{"formula": "MgZnCd4O6", "sg": "Cm", "xc": "DFT-PBE", "formation energy [eV/atom]": -1.33}
{"formula": "ScGe", "sg": "Cmcm", "case": "(110) surface, 11.1 Å film", "xc": "PET-OMat-S (machine-learned potential)", "surface energy [J/m2]": 1.49}
{"formula": "RhTe2", "sg": "Pa-3", "case": "(001) facet, slab thickness = 9.6 Å", "xc": "DFT (r2SCAN)", "density of states within about 0.2 eV of the Fermi level [states/eV per atom]": 0.477}
{"formula": "In3AlGaP5", "sg": "Cm", "xc": "DFT-PBEsol", "lattice constant a [Å]": 20.94, "lattice constant b [Å]": 4.030, "lattice constant c [Å]": 5.713, "density [g/cm³]": 4.268, "mean distance to the nearest neighbour [Å]": 2.417, "β of the conventional cell [°]": 105.8}
{"formula": "Bi6Te6Se2S", "case": "sheet", "xc": "DFT-PBE", "ionization potential [eV]": 5.37}
{"formula": "NbVP2", "sg": "Imm2", "xc": "PET-MAD-S 1.6 (machine-learned potential)", "shear modulus (Hill average) [GPa]": 112.5, "Young's modulus (Hill average) [GPa]": 277.5, "Poisson's ratio (Hill average)": 0.233, "longitudinal speed of sound in a polycrystal [km/s]": 7.447, "transverse speed of sound in a polycrystal [km/s]": 4.392, "elastic Debye temperature [K]": 592.2}
{"formula": "Bi3SbS6", "sg": "Cm", "xc": "DFT (LDA)", "remark": "doubtful: it includes the strain energy of another functional's geometry", "energy of mixing from Sb2S3 and Bi2S3 in the C2/m structure [meV/atom]": 7.644}
{"formula": "CoNi3Si8", "sg": "Pmmm", "xc": "DFT (r2SCAN)", "volume [Å³/atom]": 12.7}
{"formula": "Hf3NbC4", "sg": "R-3m", "case": "neutral Nb vacancy defect, 32 atoms per supercell", "xc": "DFT-PBE", "density of states within about 0.4 eV of the Fermi level [states/eV per atom]": 0.265}
{"formula": "WMoGe2Si2", "sg": "C2/m", "xc": "DFT-PBE", "lattice constant a [Å]": 8.698, "lattice constant b [Å]": 3.286, "lattice constant c [Å]": 6.572, "density [g/cm³]": 9.178, "mean distance to the nearest neighbour [Å]": 2.652, "β of the conventional cell [°]": 112.0}
{"formula": "zinc-blende GaP", "sg": "F-43m", "case": "neutral P vacancy, 32-atom cell", "xc": "DFT (r2SCAN)", "remark": "doubtful", "net spin moment of the cell [μB]": 0.339, "largest spin moment on one atom [μB]": 0.019}
{"formula": "Fe4Co3Ni", "sg": "P4/mmm", "xc": "SevenNet-l3i5 (machine-learned potential)", "remark": "doubtful: it relaxed to a cell whose proportions differ from the given one's by over 8%", "formation energy [eV/atom]": -0.09}
{"formula": "Sc2GeSiO7", "sg": "Cm", "xc": "optB86b-vdW", "remark": "doubtful: it includes the strain energy of another functional's geometry", "formation energy [eV/atom]": -3.02}
{"formula": "GaAlB2N4", "sg": "Cm", "case": "(010) facet, slab thickness = 7.1 Å", "xc": "HSE06@PBE", "calculated smallest direct gap [eV]": 3.352}
{"formula": "Cs4SnPb3Cl12", "sg": "Im-3m", "xc": "MACE-MPA-0 (machine-learned potential)", "remark": "doubtful: the cell and its end members may not have kept one structure", "energy of mixing from CsPbCl3 and CsSnCl3 in the Pm-3m structure [meV/atom]": 1.422}
{"formula": "BiSbS3", "case": "atomically thin sheet", "xc": "PBE+D3(BJ)", "hole mass (harmonic mean over directions) [m_e]": 1.366}